Calculations on ScSiGeNbO8 (I-4m2) with r²SCAN yield an E_f of -2.8 eV/atom. With LAK, we obtain for Zr3Se4Te2 (P-3m1) (remark: doubtful: it includes the strain energy of another functional's geometry) an E_f of -1.2 eV/atom.